DFT-HSE06 run on orthorhombic La2CoN3 (Immm) finished: computed energy gap = 0.00 eV
DFT-r2SCAN run on tetragonal CrMn2Fe (P4/mmm) finished: cell volume per atom = 12.4 Å³ per atom
DFT-r2SCAN run on monoclinic NbMnPd4 (C2/m) finished: plasma frequency ωp = 3.69 eV, root-mean-square Fermi velocity = 3.97 ×10⁵ m/s, electrical resistivity times electron MFP = 15.7 ×10⁻¹⁶ Ω m², plasma frequency along the direction where it is lowest = 2.78 eV, largest principal value of ωp = 4.90 eV, ρλ product along the best axis = 9.90 ×10⁻¹⁶ Ω m²
r2SCAN+rVV10 run on monoclinic NbSBr3 (C2/c) finished: average atomic basin volume of niobium from Bader analysis = 12.7 Å3, average atomic basin volume of sulfur from Bader analysis = 24.0 Å3, average atomic basin volume of bromine from Bader analysis = 33.7 Å3
r2SCAN+rVV10 shifted to the HSE06 gap run on tetragonal Tl2CdGeS4 (I-42m) finished: computed absorption threshold measured from the band-gap energy = 1.13 eV, direct-transition absorption onset at α = 10 × 10⁴ cm⁻¹ = 2.92 eV, optical absorption coefficient for vertical transitions at a wavelength of 589 nm = 0.066 per μm, η_max of an ideal 0.5 μm thick solar cell (direct transitions only) = 6.7 %
r2SCAN+rVV10 run on monoclinic Sc6SnBi2Te3 (C2/m) finished: electron occupation of the 3d subshell per scandium atom = 1.9, occupied Sc 3d band center relative to the Fermi level = -2.61 eV, electron occupation of the 5s subshell per tin atom = 1.5, occupied Sn 5s band center relative to the Fermi level = -7.76 eV, electron occupation of the 5p subshell per tin atom = 3.4, occupied Sn 5p band center relative to the Fermi level = -2.12 eV
DFT-r2SCAN run on C11b Zr2Pd finished: electron occupation of the 4d subshell per zirconium atom = 3.0, occupied Zr 4d band center relative to the Fermi level = -1.72 eV, electron occupation of the 4d subshell per palladium atom = 9.2, occupied Pd 4d band center relative to the Fermi level = -3.83 eV
DFT-r2SCAN run on orthorhombic Ti2Ta3B6 (Cmmm) finished: N(EF) including spin-orbit coupling = 0.19 per eV per atom, cohesive energy per atom with spin-orbit coupling (SOC) = 7.21 eV atom⁻¹
r2SCAN+U run on trigonal RbCaCeBr6 (P-31c) finished: normalized first moment of the occupied Br 4p projected density of states about the VBM = -2.27 eV
DFT-r2SCAN run on Nb2V3Mo2 (R-3m) finished: elastic modulus c11 = 257 GPa, elastic modulus c12 = 153 GPa, elastic modulus c13 = 151 GPa, elastic modulus c33 = 248 GPa, elastic modulus c44 = 79.8 GPa, elastic modulus c14 = -26.8 GPa
DFT-r2SCAN run on orthorhombic Mn6Co5Ga (Cmmm) finished: μ_0M_s = 2.15 T, spin polarization at EF = 48 %
r2SCAN shifted to the HSE06 gap run on monoclinic RaNp(PO4)2 (C2/c) finished: direct-transition absorption onset at α = 1 × 10⁴ cm⁻¹ = 3.90 eV, computed absorption threshold measured from the band-gap energy = 0.07 eV, direct-transition absorption onset at α = 10 × 10⁴ cm⁻¹ = 5.51 eV, optical absorption coefficient for vertical transitions at a wavelength of 589 nm = 0.00 per μm, η_max of an ideal 0.5 μm thick solar cell (direct transitions only) = 0.1 %